Computed values

When diffusion of the pair of substitutional Ge and a vacancy on Si sites along the Σ5 (210)[001] symmetric tilt grain boundary in diamond-cubic Si (charge 0) is calculated with DFT (PBEsol) (remark: not checked against measurements), the energy barrier to migration along [001] is 1.79 eV, the energy barrier to migration along [12̄0] is 1.83 eV, the lowest activation energy for migration along the boundary minus that in the bulk is 1.45 eV and the migration barrier in the easiest direction minus the bulk's, plus the segregation energy is -0.11 eV.